Computed values

At the r²SCAN level, Mg₆ZrS₈ (No. 225) (T/K = 300) shows a 3rd-order/2nd-order force ratio in percent for thermal displacements with classical statistics of 18, a percentage share of four-phonon interactions in the scattering of heat-conducting phonons of 9 and a coherence contribution to lattice thermal conductivity in percent of 15. At the r²SCAN level, L12 Ni3Sn (Pm-3m) (at 300 K) shows a 3rd-order/2nd-order force ratio in percent for thermal displacements with classical statistics of 16, a percentage share of four-phonon interactions in the scattering of heat-conducting phonons of 11 and a coherence contribution to lattice thermal conductivity in percent of 2. At the r²SCAN level, CsNdO₂ (No. 194) (T/K = 600) shows a 3rd-order/2nd-order force ratio in percent for thermal displacements with classical statistics of 27, a percentage share of four-phonon interactions in the scattering of heat-conducting phonons of 18 and a coherence contribution to lattice thermal conductivity in percent of 10. At the r²SCAN+rVV10 level, Sr2Ag2SbP (P-6m2) (at 600 K) shows a 3rd-order/2nd-order force ratio in percent for thermal displacements with classical statistics of 30, a percentage share of four-phonon interactions in the scattering of heat-conducting phonons of 21 and a coherence contribution to lattice thermal conductivity in percent of 14. According to r²SCAN+rVV10, CdAlSbTe (R3m) (at 300 K) has a 3rd-order/2nd-order force ratio in percent for thermal displacements with classical statistics of 20, a percentage share of four-phonon interactions in the scattering of heat-conducting phonons of 21 and a coherence contribution to lattice thermal conductivity in percent of 0.00. According to r²SCAN+U, BaMnO₂Br (No. 63) (T/K = 300) has a 3rd-order/2nd-order force ratio in percent for thermal displacements with classical statistics of 18, a percentage share of four-phonon interactions in the scattering of heat-conducting phonons of 17 and a coherence contribution to lattice thermal conductivity in percent of 4. At the r²SCAN level, Ca₂TiSnSi₂O₁₀ (No. 2) (T/K = 300) shows a 3rd-order/2nd-order force ratio in percent for thermal displacements with classical statistics of 14, a percentage share of four-phonon interactions in the scattering of heat-conducting phonons of 18 and a coherence contribution to lattice thermal conductivity in percent of 20. At the r²SCAN+rVV10 level, SiAsS (No. 2) (T/K = 300) shows a 3rd-order/2nd-order force ratio in percent for thermal displacements with classical statistics of 15, a percentage share of four-phonon interactions in the scattering of heat-conducting phonons of 11 and a coherence contribution to lattice thermal conductivity in percent of 1. According to r²SCAN, cotunnite HfO₂ (No. 62) (T/K = 600) has a 3rd-order/2nd-order force ratio in percent for thermal displacements with classical statistics of 14, a percentage share of four-phonon interactions in the scattering of heat-conducting phonons of 16 and a coherence contribution to lattice thermal conductivity in percent of 19. At the r²SCAN+rVV10 level, BaZnS₂ (No. 62) (T/K = 300) shows a 3rd-order/2nd-order force ratio in percent for thermal displacements with classical statistics of 23, a percentage share of four-phonon interactions in the scattering of heat-conducting phonons of 22 and a coherence contribution to lattice thermal conductivity in percent of 13. According to r²SCAN, CaSc₂S₄ (No. 62) (T/K = 600) has a 3rd-order/2nd-order force ratio in percent for thermal displacements with classical statistics of 24, a percentage share of four-phonon interactions in the scattering of heat-conducting phonons of 21 and a coherence contribution to lattice thermal conductivity in percent of 29. At the r²SCAN+rVV10 level, SnGeTe₂ (No. 6) (T/K = 300) shows a 3rd-order/2nd-order force ratio in percent for thermal displacements with classical statistics of 24, a percentage share of four-phonon interactions in the scattering of heat-conducting phonons of 13 and a coherence contribution to lattice thermal conductivity in percent of 4.